DFT results

wurtzite GaN (P63mc), B on Ga's site next to interstitial N, charge +1, Cs symmetry / HSE06 at r²SCAN's lattice / N-N bond distance at the defect site: 1.261 Å / ⟨d(B–N)⟩ over 4 N neighbors of the defect B: 1.619 Å
MgO, O-site N complexed with O-site N, q = +3, C2v / PBEsol at r²SCAN's lattice / N-N bond distance at the defect site: 1.202 Å
rhombohedral LaAlO3, O-site N complexed with O-site N, C1-symmetric defect with net charge +4 / PBEsol at r²SCAN's lattice (remark: the structure may be metastable in r2SCAN) / N-N bond distance at the defect site: 1.132 Å
wurtzite AlN (P63mc), interstitial N next to interstitial N, charge -1, C1 symmetry / RPBE at r²SCAN's lattice (remark: the defect has a further local mode, which wasn't calculated) / nitrogen–nitrogen bond distance (shortest in the defect centre): 1.344 Å
Si(100)-2×1 surface saturated with H–Si–Si–NH2 dimers, all oriented the same way within a row, N atom (in N2, which has no bond to the surface; bonded to N; one of 2 alike) of reacted N2O (split into N2 (with no bond to the surface) and O (on Si)), at a coverage of 0.85/nm² / r²SCAN+rVV10 (remark: other products may be lower) / nitrogen–nitrogen bond length: 1.09 Å / z − z(top heavy atom of the adsorbate-free surface): 1.6 Å
clean (100) facet of the cubic polymorph of TaN (distorted structure), N atom (bonded to N, and to 2 Ta of the surface) of intact adsorbed N2, at a coverage of 0.65/nm² / r²SCAN+rVV10 (remark: the thin slab distorts; the surface is metastable, as it has a lower form) / nitrogen–nitrogen bond length: 1.20 Å / shortest N–Ta bond length to the surface: 2.01 Å / distance from N to the farthest surface Ta atom bonded to it: 2.29 Å / z − z(top heavy atom of the adsorbate-free surface): 1.1 Å